{"formula": "tetragonal SnO", "case": "F_O-Va_O pair, charge +1, atom: O with 4 Sn at 2.15 to 2.26 Å, 2.7 Å from the defect", "xc": "PBEsol ΔSCF on r²SCAN geometries", "remark": "such values missed their lab check", "O 1s BE shift vs. pristine crystal [eV]": 0.30}
{"formula": "an extra Co atom in amorphous SrTiO3", "case": "mean over cells' lowest sites", "xc": "DD-PBE0 on r²SCAN geometries", "remark": "not checked against measurements; a learned potential made the glass", "charge-state transition level (3+/2+) referenced to the VBM [eV]": 1.59, "charge-state transition level (2+/1+) referenced to the VBM [eV]": 4.01, "charge-state transition level (1+/0) referenced to the VBM [eV]": 4.78}
{"formula": "acid hydrolysis by H3O⁺ of the Si–H bond of the silicon model cluster Si(SiH3)(OH)2–H in water", "case": "3 further explicit waters, etchant at 1 mol/L, direct path with no adduct", "xc": "ωB97M-V/C-PCM//B3LYP-D4", "remark": "this method missed its lab check; the change with temperature is unreliable; probably too high, as the hydronium must stay beside the bond", "log₁₀(k_TST/s⁻¹) per bond (80 °C, [etchant] = 1 M)": -6.2, "log₁₀(k_TST/s⁻¹) per bond (160 °C, [etchant] = 1 M)": -4.4}
{"formula": "TiAl3", "sg": "I4/mmm", "case": "D022 structure, in shear on (001) along [010], other stresses relaxed", "xc": "r²SCAN", "change in volume when sheared to 1.4% strain [%]": 0.0, "change in volume when sheared to 3.5% strain [%]": 0.1, "change in volume when sheared to 7% strain [%]": 0.5, "change in volume when sheared to 10.5% strain [%]": 1.1, "change in volume when sheared to 14% strain [%]": 1.8, "change in volume when sheared to 17.5% strain [%]": 2.8}
{"formula": "bare monoclinic HfO2(001)", "case": "F atom (bonded to C, and to Hf of the surface) of intact adsorbed hexafluoroacetylacetone (enol), coverage 0.95 per nm²", "xc": "r²SCAN ΔSCF on r²SCAN+rVV10 geometries", "remark": "not checked against measurements; the surface is metastable, as it has a lower form; at best metastable, as a reacted form is lower; a bond of the surface opens", "F 1s chemical shift relative to F bonded to C in gas-phase Hhfac, mean over 3 alike atoms [eV]": -0.63, "initial-state part of the F 1s shift (relative to F bonded to C in gaseous Hhfac, a mean over 3 such atoms) [eV]": 1.15, "final-state (screening) part of the F 1s shift (relative to F bonded to C in gaseous Hhfac, a mean over 3 such atoms) [eV]": -1.78}
{"formula": "N2H4* dissociation to 2 NH2* on the Mo(110) surface covered with 12.5 CO per nm²", "case": "1.12 nm² cell", "xc": "RPBE//rev-vdW-DF2", "remark": "not checked against measurements", "reaction energy E_rxn, non-interacting separate adsorbates [eV]": -0.97}
{"formula": "reaction of WCl6 vapor with 3 equiv of H2 gas yielding solid tungsten and 6 equiv of HCl gas", "xc": "CCSD(T) with measured sublimation enthalpies", "ΔrH(298 K) [eV]": -0.17}
{"formula": "(2×1) reconstruction of clean Si(001)", "case": "band of the wag of GeH2 bonded to C and Si (mixed with the rock of CH3 bonded to Ge; one mode per cell) at the reacting site after the step GeH3CH3(g) → GeH2CH3* + H* (at the two atoms of one dimer (bare Si and bare Si)), 2.4 nm² cell", "xc": "r²SCAN+rVV10", "remark": "the product may have lower forms", "harmonic wavenumber [cm⁻¹]": 646, "harmonic band position after H → D exchange [cm⁻¹]": 463}
{"formula": "glassy In2O3", "case": "In atom (bonded to 6 O; 3.68 Å from the defect) at an O vacancy with one H 2.8 Å away (charge -1; as H on metal; the missing O was bonded to 4 In; the metals nearest to the vacant site are In at 1.8 Å, In at 2.1 Å, In at 2.1 Å, In at 2.6 Å and In at 3.7 Å)", "xc": "LAK on r²SCAN geometries", "remark": "such values missed their lab check, which had only other elements; a learned potential made the glass; it may ionize in a larger cell; metals trap two of the electrons, and in HSE06 such forms are almost never as stable as charge +1", "¹¹⁵In quadrupolar coupling constant C_Q [MHz]": 289}
{"formula": "uncoated beta-Ga2O3(010)", "case": "ordered monolayer of the sulfonic acid C10H5F17O3S (R-SO3H → RSO3* + H*, R = 1H,1H,2H,2H-perfluorodecyl, H* on a surface anion)", "xc": "BEEF-vdW on rev-vdW-DF2 geometries", "remark": "not checked against measurements; the uncoated surface has a lower, rebuilt form; a small difference, which magnifies errors", "ΔE per added molecule (1.46 → 2.91 molecules/nm², ΔE < 0 favorable) [eV]": -2.8}
{"formula": "interstitial C near the interface of Al2O3 on 4H-SiC(0001)", "case": "1.7 Å into the amorphous Al2O3 from interface 2, the C face, (000-1), of 4H-SiC against Al2O3, bonded to 1 Al + 2 O at charge 0, bonded to 2 Al + 1 O at charge -4, Fermi level at the VBM of 4H-SiC, against graphite", "xc": "r²SCAN", "remark": "one site in one model; includes a wider rearrangement of the stack; not converged with the cell's size; not checked against measurements", "defect formation energy in charge state 0 [eV]": 2.33}
{"formula": "the reaction Ni(iPr-amd)2* → Ni(iPr-amd)* + iPr-amd* on Ni/Si-terminated NiSi(111) precovered with 3.9 I per nm²", "case": "1.54 nm² cell, iPr-amd: N,N'-diisopropylacetamidinate", "xc": "harmonic transition-state theory on optB88-vdW//rev-vdW-DF2", "remark": "the same calculation in rev-vdW-DF2 missed its lab check on clean surfaces' barriers; the surface itself rearranges; the layer rearranges into a higher form than its reference, and a lower one may exist; close to its periodic image, so may depend on the cell's size; the path may rise further; a lower path may have been missed; getting through the layer probably has a higher barrier; only an estimate, as no saddle converged; may be too fast, as any rise to the separated fragments isn't counted", "log10(kf/s⁻¹) at 200 °C": 2.4, "log10(kf/s⁻¹) at 300 °C": 3.2, "log10(kf/s⁻¹) at 400 °C": 3.7, "log10 γ (reaction probability per gas-phase collision with the surface, no blocking by the layer, 300 °C)": -1.0}
{"formula": "interstitial C near the interface of SiO2 on 4H-SiC(11-20)", "case": "0.7 Å into the amorphous SiO2 from interface 2, bonded to 1 C + 1 O at charge +2, bonded to 1 O + 2 Si at charge -2", "xc": "HSE06", "remark": "one site in one model; one charge is only metastable; includes a wider rearrangement of the stack; the defect moves or rebonds away from this site; its depth differs with its charge; this method missed its lab check", "Fermi level above the 4H-SiC VBM at which charge states -1 and -2 have equal formation energy [eV]": 4.68, "energy of the 4H-SiC CBM above the -1/-2 transition level [eV]": -1.55, "E(-1/-2) − EV, with EV of amorphous SiO2 [eV]": 6.80, "energy from the -1/-2 transition level up to the amorphous SiO2 CBM [eV]": 0.67}
{"formula": "gaseous TiCp2", "case": "name: bis(cyclopentadienyl)titanium", "xc": "G0W0@ωB97X-D3(BJ)//ωB97X-D3(BJ)", "remark": "not checked against measurements", "binding energy of the occupied level numbered 7 from the HOMO, degenerate sets counted once [eV]": 13.4, "binding energy of the occupied level numbered 8 from the HOMO, degenerate sets counted once [eV]": 13.6, "binding energy of the occupied level numbered 9 from the HOMO, degenerate sets counted once [eV]": 17.3, "binding energy of the occupied level numbered 10 from the HOMO, degenerate sets counted once [eV]": 17.8, "binding energy of the occupied level numbered 11 from the HOMO, degenerate sets counted once [eV]": 22.3, "binding energy of the occupied level numbered 12 from the HOMO, degenerate sets counted once [eV]": 26.7}
{"formula": "MoC", "sg": "P-6m2", "case": "dissolved Ag, rich limits set by the pure elements or spontaneous vacancies, ignoring other compounds", "xc": "r²SCAN", "remark": "not checked against measurements", "Q_int (equilibrium, Mo-rich, from the most stable site) [eV]": 8.26, "Q_int (equilibrium, C-rich, from the most stable site) [eV]": 8.69}
{"formula": "α-quartz GeO2", "sg": "P3_121", "case": "Hf_Ge-H_i pair, charge 0, spin 1/2, about C1 symmetry", "xc": "PBEsol on HSE06 geometries", "remark": "this charge is never the stable one", "total net spin on germanium atoms [electrons]": 0.41, "total net spin on hydrogen atoms [electrons]": 0.02, "total net spin on hafnium atoms [electrons]": 0.05, "total net spin on oxygen atoms [electrons]": 0.52}